Calculated properties

With r2SCAN+rVV10, we obtain for Hf4SnI4 (Ibam) a magnetic moment of 0.0 μ_B/atom.

With DFT (r2SCAN), we obtain for SrYRu3Si3 (#129) a magnetic moment of 0.0 μ_B/atom.

With DFT (r2SCAN), we obtain for Na3Li4Cu2Br11 (#2) (remark: the magnetic order is undecided) a magnetic moment of 0.1 μ_B/atom.

With DFT (r2SCAN), we obtain for Tl2AuNbO4 (Amm2) a magnetic moment of 0.0 μ_B/atom.

With DFT (r2SCAN), we obtain for ReIrSi3 (Pcca) a magnetic moment of 0.0 μ_B/atom.

With DFT (r2SCAN), we obtain for europium(II) tetraborate (#5) (remark: the magnetic order is undecided) a magnetic moment of 0.6 μ_B/atom.

With DFT (r2SCAN), we obtain for Mg2TaNi3 (#164) a magnetic moment of 0.0 μ_B/atom.

With r2SCAN+rVV10, we obtain for Cs5I4Br (#44) a magnetic moment of 0.0 μ_B/atom.

Calculations on YbMnSi (P4/nmm) with DFT (r2SCAN) yield a magnetic moment of 0.0 μ_B/atom.

With DFT (r2SCAN), we obtain for WCrRe2B2 (#42) a magnetic moment of 0.2 μ_B/atom.

Calculations on copper tantalum sulfide (#121) with DFT (r2SCAN) yield a magnetic moment of 0.0 μ_B/atom.

With DFT (PBE), we obtain for SnF3 (#148) a magnetic moment of 0.0 μ_B/atom.

Calculations on Cd4Zn (#164) with DFT (r2SCAN) yield a magnetic moment of 0.0 μ_B/atom.

With r2SCAN+rVV10, we obtain for CsThCl5 (#62) a magnetic moment of 0.0 μ_B/atom.

With DFT (r2SCAN), we obtain for TaNi3Ga2 (#164) a magnetic moment of 0.0 μ_B/atom.

Calculations on V4GaC3 (#194) with DFT (r2SCAN) yield a magnetic moment of 0.0 μ_B/atom.

With DFT (r2SCAN), we obtain for GdMoC2 (#62) a magnetic moment of 0.0 μ_B/atom.

With r2SCAN+rVV10, we obtain for Bi2O2ICl (#99) a magnetic moment of 0.0 μ_B/atom.

With r2SCAN+rVV10, we obtain for W2Be10C7 (#164) a magnetic moment of 0.0 μ_B/atom.

Calculations on NaFeCr2O8 (C2/m) with r2SCAN+U yield a magnetic moment of 0.0 μ_B/atom.

With r2SCAN+rVV10, we obtain for thorium oxytelluride (#129) a magnetic moment of 0.0 μ_B/atom.

With DFT (r2SCAN), we obtain for K2LiCuSe2 (#115) a magnetic moment of 0.0 μ_B/atom.

Calculations on thallium antimonide (#14) with r2SCAN+rVV10 yield a magnetic moment of 0.0 μ_B/atom.

With DFT (r2SCAN), we obtain for BeZrN2 (P3m1) a magnetic moment of 0.0 μ_B/atom.

With r2SCAN+D4, we obtain for CuScS2 (#156) a magnetic moment of 0.0 μ_B/atom.

With r2SCAN+D4, we obtain for OH2Cl (#8) a magnetic moment of 0.0 μ_B/atom.

Calculations on Na2SeO4 (I-42d) with DFT (PBE) yield a magnetic moment of 0.0 μ_B/atom.

With r2SCAN+rVV10, we obtain for AgInSi2As4 (#82) a magnetic moment of 0.0 μ_B/atom.

Calculations on LiAsSe2 (#62) with DFT (r2SCAN) yield a magnetic moment of 0.0 μ_B/atom.

With r2SCAN+U+rVV10, we obtain for Cs2Cr2HCl5 (#9) a magnetic moment of 0.0 μ_B/atom.

Calculations on Ni2VSe4 (Cm) with DFT (r2SCAN) yield a magnetic moment of 0.2 μ_B/atom.

With DFT (r2SCAN), we obtain for Pa4C3 (#166) a magnetic moment of 0.0 μ_B/atom.